Simulation summary

When GaBNP [P-6m2] (+0.5% biaxial strain in the (0001) plane) is calculated with PET-OMat-S+D3(BJ) (machine-learned potential), the lowest optical phonon at the zone centre (negative if imaginary) is -58.47 cm⁻¹.
We ran r2SCAN on TiSiC2 [R3m] (+1% biaxial strain in the (0001) plane) and found that its lowest optical phonon at the zone centre (negative if imaginary) is 185.2 cm⁻¹, its mean electronic relative permittivity is 11.52 and its long-wavelength refractive index (mean over directions) is 3.393.